Computed values

LAK on r2SCAN geometries run on InGaZnO4 (amorphous, quench rate = 3 K/ps), O atom (bonded to 2 In and 1 Ga; 3.82 Å from the defect) at an O vacancy (charge +2; the missing O was bonded to 1 Ga and 2 Zn; nearest metals Ga at 2.0 Å, Zn at 2.1 Å, Zn at 2.7 Å, Ga at 3.1 Å and Ga at 3.1 Å) (remark: such values missed their lab check; a learned potential made the glass; the structure isn't a minimum in HSE06; includes a lasting rearrangement of the glass) finished: ¹⁷O quadrupolar coupling constant C_Q = 4.42 MHz